Q: What does RPBE//rev-vdW-DF2 give for the splitting of surface-bound Mo(NH)Cl into surface-bound Mo(NH) and one chlorine adatom on the (001) face of beta-Mo₂N terminated by molybdenum and nitrogen (remark: this method puts whole depositions too far uphill; the program warned about an electronic state)?
A: The reaction energy at infinite separation of the adsorbed species is 0.96 eV.

Task: estimate the ωB97X-D3(BJ) result for the product complex of the gas-phase ligand exchange Ru(CH3)Cp(CO)2 + BH3 → RuHCp(CO)2 + BH2CH3 (calculated as a singlet).
Answer: relative entropy at 298 K and 1 bar (vs. separated reactants) -138.4 J/(mol K), r(Ru–B) for the extra bond linking the two reactants 2.78 Å, Mayer bond order of the additional Ru–B bond between the two reactants 0.17 and sum of Hirshfeld atomic charges Σq over the fragment from reactant 1 0.26 e

Task: estimate the PBEsol result for interstitial N (Nᵢ) diffusion in cubic BAs (path: the lowest for long-range travel, charge -1) (remark: a rival form or path lies close; not checked against measurements).
Answer: ΔP_min, lowest principal value of the transition-state elastic dipole tensor less the orientational average of the ground-state one (P > 0 for expansion) -8.8 eV, second-largest eigenvalue of the migration dipole tensor P_sad − ⟨P_gs⟩, ground state averaged over its orientations, positive sign for dilation -0.4 eV and maximum eigenvalue of the elastic dipole difference P_saddle − ⟨P_gs⟩, with ⟨ ⟩ the average over orientations (positive = expansive) 11.6 eV

Task: estimate the harmonic transition-state theory on r2SCAN+rVV10//rev-vdW-DF2 result for the reaction SiHI2* → SiI2* + H* on Ni-terminated δ-Ni2Si(100) (axes b < a < c) (remark: the same calculation in rev-vdW-DF2 missed its lab check on barriers; a bond is so stretched that an adsorbate may be little more than its pieces).
Answer: log10 of the site-normalized backward rate constant in s⁻¹ at unit coverages, 300 °C 10.0